Simulation summary

| Compound | Space group | System | Theory | Remark | Result |
|---|---|---|---|---|---|
| Pb2ZrTiO6 | R3m | Fe on Pb's site, on the 3a site with 9 O neighbours at a mean 2.77 Å | HSE06 hybrid DFT | a lower state may be missing; less sure for a partly filled d or f shell; the host's gap is unsure; this method missed its lab check | trap level Et − Ev (2+/1+) 0.66 eV; trap depth Ec − Et (2+/1+) 3.26 eV; trap level Et − Ev (1+/0) 1.70 eV; trap depth Ec − Et (1+/0) 2.22 eV |
| diffusion of the pair of substitutional Ti and a vacancy on Si sites along the Σ11 (113)[1-10] symmetric tilt grain boundary in fluorite CoSi2 | - | - | r2SCAN meta-GGA | not checked against measurements | defect segregation energy with respect to bulk CoSi2 (negative = bound) -2.96 eV |